DFT results

DFT (PBE) gives Mg2GeZnO4 (space group P4mm) a volume of 12.0 Å³/atom.
DFT (PBEsol) predicts that LiCaP (space group P6̄2m) has a hole mass (harmonic mean over directions) of 0.315 m_e, a shear modulus (Hill average) of 43.48 GPa, a Young's modulus (Hill average) of 102.5 GPa, an elastic constant C11 of 97.07 GPa and an elastic constant C12 of 23.52 GPa.
DFT (r2SCAN) predicts that Ge4SSeTe2 (space group P1) (remark: doubtful: it includes the strain energy of another functional's geometry) has an energy relative to the Pm order with 33% unlike pairs of 1.039 meV/atom.
DFT (PBEsol) predicts that YInN₂ (space group P3̄m1) (at 8 GPa) has a lattice constant a of 3.334 Å, a lattice constant c of 16.05 Å, a density of 7.472 g/cm³, a mean distance to the nearest neighbour of 2.339 Å, a shortest distance from In to its first shell of neighbours of 2.323 Å and a longest distance from In to its first shell of neighbours of 2.325 Å.